First-principles data

We ran r2SCAN+rVV10 on an O atom (in C3H11AlNO3; bonded to 2 O) of the adsorbed product of the step O-AlH2(NMe3)* + O3 → O-AlH(NMe3)(OOOH)* (earlier: AlH3(NMe3) binds at O-H and loses H as H2) on α-cristobalite SiO2(101) with 4.9 single silanols per nm² (coverage 0.61 per nm²) (remark: the product may have lower forms) and found that its minimum O–O bond length is 1.43 angstrom, its upper end of the O–O bond-length range is 1.44 angstrom and its height h above the top non-H atom of the adsorbate-free slab is 2.6 angstrom.